| Formula | Case | Theory | Result |
|---|---|---|---|
| gaseous VI3⁺ | doublet, cation of: vanadium triiodide | ωB97X-D3(BJ) | V-I distance (center to ligand) 2.385 Å; smallest I-V-I angle 118 degrees; largest I-V-I angle 119 degrees |
| gaseous VI | - | PBE0-D3(BJ) | V-I distance (centre to ligand) 2.577 Å; intrinsic atomic orbital charge on the central V 0.55 e; Bader charge on the central V 0.64 e |